Computed values

According to CCSD(T)//ωB97X-D3(BJ), the gas-phase dissociative electron attachment e⁻ + ScCl2(SH) → ScCl(SH)⁻ + Cl (remark: not checked against measurements) has a 0 K thermochemical threshold energy of 3.71 eV.
At the r²SCAN-D4//ωB97X-D3(BJ) level, electron attachment to an isolated RhCl2(NH2) molecule with dissociation into neutral RhCl2 and the NH2⁻ anion (remark: not checked against measurements; a ground state's spin is unsure) shows a 0 K thermochemical threshold energy of 1.78 eV.
According to r²SCAN-D4//ωB97X-D3(BJ), the gas-phase dissociative ionization e⁻ + CuHCl → CuCl + H⁺ + 2 e⁻ (remark: not checked against measurements) has a 0 K thermochemical threshold energy of 15.31 eV.
According to CCSD(T)//ωB97X-D3(BJ), the gas-phase ion-pair formation e⁻ + triazole → C2H2N3⁺ (SMILES C1=NC=N[N]1) + H⁻ + e⁻ (parent molecule: 1,2,4-triazole) (remark: not checked against measurements; a ground state's spin is unsure) has a 0 K thermochemical threshold energy of 14.22 eV.
At the PBE0-D3(BJ)//ωB97X-D3(BJ) level, the gas-phase dissociative ionization e⁻ + Rh(OMe)2 → Rh(OMe)⁺ (rearranged) + OCH3 + 2 e⁻ (remark: not checked against measurements) shows a 0 K thermochemical threshold energy of 10.12 eV.
At the B2GP-PLYP-D3(BJ)//ωB97X-D3(BJ) level, the reaction TaCl2I(g) + e⁻ → TaCl2⁺(g) + I(g) + 2e⁻ (remark: not checked against measurements; includes a large, rough spin-orbit shift; a ground state's spin is unsure) shows a 0 K thermochemical threshold energy of 11.14 eV.
At the r²SCAN-D4//ωB97X-D3(BJ) level, the gas-phase dissociative ionization e⁻ + CF3C≡CF → CF3⁺ + C2F + 2 e⁻ (parent molecule: tetrafluoropropyne) shows a 0 K thermochemical threshold energy of 14.18 eV.
At the B2GP-PLYP-D3(BJ)//ωB97X-D3(BJ) level, electron-attachment-induced H2O loss from gas-phase TaF5(OH2) giving TaF5⁻ (remark: not checked against measurements) shows a 0 K thermochemical threshold energy of -0.18 eV.
According to PBE0-D3(BJ)//ωB97X-D3(BJ), the gas-phase dissociative ionization e⁻ + Mo(PF3) → Mo + PF3⁺ + 2 e⁻ (remark: not checked against measurements; a ground state's spin is unsure) has a 0 K thermochemical threshold energy of 11.36 eV.
At the PBE0-D3(BJ)//ωB97X-D3(BJ) level, the gas-phase ion-pair formation e⁻ + WCl5(OH2) → WCl5⁻ + H2O⁺ + e⁻ (remark: not checked against measurements) shows a 0 K thermochemical threshold energy of 9.70 eV.
According to ωB97M-V//ωB97X-D3(BJ), the gas-phase dissociative electron attachment e⁻ + LaMe2(OH) → LaMe(OH) + CH3⁻ (remark: not checked against measurements) has a 0 K thermochemical threshold energy of 2.66 eV.
According to ωB97M-V//ωB97X-D3(BJ), the gas-phase dissociative ionization e⁻ + Si(OtBu)3 → Si(OtBu)2⁺ + OtBu + 2 e⁻ (remark: not checked against measurements) has a 0 K thermochemical threshold energy of 10.77 eV.
According to r²SCAN-D4//ωB97X-D3(BJ), the gas-phase dissociative electron attachment e⁻ + CF3CF=CH2 → CF3⁻ + CH2=CF (parent molecule: 2,3,3,3-tetrafluoropropene) (remark: not checked against measurements) has a 0 K thermochemical threshold energy of 2.71 eV.
According to CCSD(T)//ωB97X-D3(BJ), the gas-phase dissociative ionization e⁻ + BF3(NCMe) → BF2(NCMe)⁺ + F + 2 e⁻ (NCMe: acetonitrile) (remark: not checked against measurements) has a 0 K thermochemical threshold energy of 12.39 eV.
According to B2GP-PLYP-D3(BJ)//ωB97X-D3(BJ), the gas-phase dissociative electron attachment e⁻ + SiMe(NC4H8) → Si(NC4H8)⁻ + CH3 (ligand: pyrrolidino) (remark: not checked against measurements; a ground state's spin is unsure) has a 0 K thermochemical threshold energy of 2.89 eV.
According to CCSD(T)//ωB97X-D3(BJ), electron-attachment-induced CO loss from gas-phase MoCl(CO)3 giving MoCl(CO)2⁻ (remark: not checked against measurements) has a 0 K thermochemical threshold energy of -0.72 eV.
At the B2GP-PLYP-D3(BJ)//ωB97X-D3(BJ) level, Br atom elimination from ZrCl2Br upon gas-phase electron capture to leave the ZrCl2⁻ anion (remark: not checked against measurements) shows a 0 K thermochemical threshold energy of 3.19 eV.
At the B2GP-PLYP-D3(BJ)//ωB97X-D3(BJ) level, the gas-phase dissociative ionization e⁻ + SiCl(NMe2)3 → SiCl(NMe2)2 + NMe2⁺ + 2 e⁻ (remark: not checked against measurements; a ground state's spin is unsure; the ion is taken intact, though it has a lower isomer) shows a 0 K thermochemical threshold energy of 13.00 eV.
At the B2GP-PLYP-D3(BJ)//ωB97X-D3(BJ) level, the gas-phase dissociative ionization e⁻ + LaEtCl2 → LaCl2 + C2H5⁺ + 2 e⁻ (remark: not checked against measurements) shows a 0 K thermochemical threshold energy of 10.74 eV.
At the r²SCAN-D4//ωB97X-D3(BJ) level, the reaction WOCl(g) + e⁻ → WCl⁺(g) + O(g) + 2e⁻ (remark: not checked against measurements) shows a 0 K thermochemical threshold energy of 15.64 eV.
According to CCSD(T)//ωB97X-D3(BJ), the ionizing collision of an electron with a free RuOF4 molecule producing RuOF3 + F⁺ + 2e (remark: not checked against measurements; some of this molecule's thresholds have a large triples correction) has a 0 K thermochemical threshold energy of 20.32 eV.
According to PBE0-D3(BJ)//ωB97X-D3(BJ), the Cl⁻ + SiOBr⁺ ion-pair channel of gas-phase SiOClBr under electron impact (remark: not checked against measurements) has a 0 K thermochemical threshold energy of 9.85 eV.
At the PBE0-D3(BJ)//ωB97X-D3(BJ) level, the gas-phase dissociative ionization e⁻ + Zn(Me-amd) → Zn + Me-amd⁺ (rearranged) + 2 e⁻ (Me-amd: N,N'-dimethylacetamidinato) (remark: not checked against measurements) shows a 0 K thermochemical threshold energy of 9.36 eV.
At the r²SCAN-D4//ωB97X-D3(BJ) level, the gas-phase dissociative ionization e⁻ + WEtCl5 → WCl5⁺ + C2H5 + 2 e⁻ (remark: not checked against measurements) shows a 0 K thermochemical threshold energy of 9.26 eV.